First-principles data

Within HSE06 ΔSCF on r²SCAN+rVV10 geometries, a Hf atom (in Cl2HHfO; bonded to O and 2 Cl, and to 3 O of the surface) of the adsorbed product of the step O-HfCl3* + H2O → O-HfCl2(OH)* + HCl (earlier: HfCl4 binds at O-H and loses Cl as HCl) on hydroxylated monoclinic HfO2(001), with 7.6 bridging OH per nm² (coverage 0.95 per nm²) (remark: not checked against measurements; the product may have lower forms; less sure for a transition metal in a compound) is found to have a Hf 4f7/2 core-level shift with respect to Hf bound to 4 Cl atoms in gaseous HfCl4 of -2.36 eV. The band of the antisymmetric Ge-H stretch of GeH3 bonded to Ge (one mode per cell) at the reacting site after the step Ge2H6(g) → GeH3* + GeH3* (at two bonded surface atoms (bare Si and bare Ge)) on (110)-oriented silicon with hydrogen surface termination outside the reaction site (1.3 nm² cell) was studied in rev-vdW-DF2 (remark: not checked against measurements; the product may have lower forms), where its IR band intensity per simulation cell (electric field along the surface normal) equals 0.1 km/mol. A Zn atom (bonded to 3 O; to 4 O without the defect; 1.95 Å from the defect) at an O vacancy (charge 0; the missing O was bonded to 1 In and 3 Zn; nearest metals In at 1.8 Å, Zn at 1.9 Å, Zn at 2.1 Å, Zn at 2.7 Å and Zn at 3.7 Å) in amorphous oxide with a metal composition of In:Ga:Zn = 5:1:6 was studied in r2SCAN (remark: not checked against measurements; a learned potential made the glass; with the core hole its sign may differ), where its Zn 1s XPS binding energy shift (initial-state approximation) referenced to the mean of all Zn sites in the defect-free film equals 0.79 eV and its Zn 1s binding energy shift in the initial-state approximation, relative to the same atom without the defect equals 0.83 eV. Pd/Pd(111), single adatom at a B-type step was studied in transition-state theory on PBEsol (remark: the same calculation in r2SCAN+rVV10 missed its lab check on barriers; the program warned about an electronic state), where its k_hop,down per path (T = 25 °C) equals 3.6 s⁻¹, its k_hop,down per path (T = 100 °C) equals 820 s⁻¹, its k_hop,down per path (T = 250 °C) equals 410000 s⁻¹ and its k_hop,down per path (T = 400 °C) equals 1.3e+07 s⁻¹.